Compound	Symmetry	System	Functional	Result
SnZrSe4	-	2D slab, uniaxially strained by +1% along a shortest lattice vector	PET-OMAD-S (machine-learned potential)	energy relative to the unstrained cell 0.690 meV/atom; uniaxial stress, positive in tension 0.525 N/m
rutile GeO2	P4_2/mnm, no. 136	+1.5% equibiaxial strain in (001)	GGA-PBE	energy relative to the unstrained cell 3.563 meV/atom; mean in-plane stress, positive in tension 4.183 GPa
PbBr2	-	2D slab, +1.2% in-plane biaxial strain	BLYP	energy relative to the unstrained cell 1.337 meV/atom; mean in-plane stress, positive in tension 0.227 N/m
ZrSi2O6	C222, no. 21	-1% [100] uniaxial strain	GGA-PBE	energy relative to the unstrained cell 0.575 meV/atom; uniaxial stress, positive in tension -0.960 GPa
VTiO4	I-4m2, no. 119	+3.6% equibiaxial strain in (001)	PET-OMat-S (machine-learned potential)	energy relative to the unstrained cell 21.26 meV/atom; mean in-plane stress, positive in tension 7.561 GPa
Ge3SiO8	P2	+4.5% uniaxial strain along [100]	GGA-PBE	energy relative to the unstrained cell 16.47 meV/atom; uniaxial stress, positive in tension 13.27 GPa
HfO2	P4_2/nmc, no. 137	+3% shear deformation between [001] and [100]	GGA-PBEsol	energy relative to the unstrained cell 0.884 meV/atom; shear stress 0.866 GPa
Cu5Ni4Co	P-6m2, no. 187	+3% equibiaxial strain in (0001)	EAM (force field)	energy relative to the unstrained cell 18.29 meV/atom; mean in-plane stress, positive in tension 7.685 GPa